Simulation summary

Crystal & Space group & measured & Method & Incompressibility [GPa] \\
\hline
monoclinic MgTiFeRu2Rh3B2 & P2/m & - & r²SCAN & 219 \\
tetragonal Cd2SiS4 & I-42m & - & r²SCAN+rVV10 & 39 \\
ZnV13O18 & P1 & - & r²SCAN+U & 138 \\
InGaTe & P3m1 & - & r²SCAN & 30 \\
rhombohedral Sr3Nb2O8 & R-3 & - & r²SCAN+rVV10 & 91 \\
Tb3Sb2Te & C2/c & - & r²SCAN+rVV10 & 68 \\
Te4O9 & R-3 & - & r²SCAN+rVV10 & 53 \\
MnPd3Ge2 & Pmc21 & - & r²SCAN & 134 \\
monoclinic ZnMnSi2O6 & P21/c & - & r²SCAN+U & 99 \\
Ni3Cu5 & R-3m & - & r²SCAN & 182 \\
Na2SO4 & Pnma & Na2SO4 (thenardite, Fddd): bulk modulus 43.4 GPa (single crystal, 298 K, adiabatic) & r²SCAN+rVV10 & 51 \\
erbium hafnate pyrochlore & - & - & r²SCAN & 188 \\
orthorhombic Cr3BO6 & Pnma & - & r²SCAN & 220 \\
rhombohedral magnesium hafnate & R-3 & - & r²SCAN+rVV10 & 164 \\
Y3O4Br & Cmcm & - & r²SCAN & 112 \\
tetragonal Cu2MgSnTe4 & I-42m & - & r²SCAN & 47 \\
monoclinic lithium nickel borate & C2/c & - & r²SCAN+U & 107 \\
trigonal InGaSeS & P-3m1 & - & r²SCAN+rVV10 & 32 \\
langbeinite-type Cs2Ca2Be3F12 & - & - & r²SCAN & 30 \\
orthorhombic Ti3Mo & Cmcm & - & r²SCAN & 139 \\
CaFe2O4-type BaGd2O4 & - & - & r²SCAN & 117 \\
triclinic silver dimolybdate & - & - & r²SCAN & 35 \\
orthorhombic Ba2In2Se5 & Pbca & - & r²SCAN & 30 \\
ZrOTe & P4/nmm & - & r²SCAN+rVV10 & 56 \\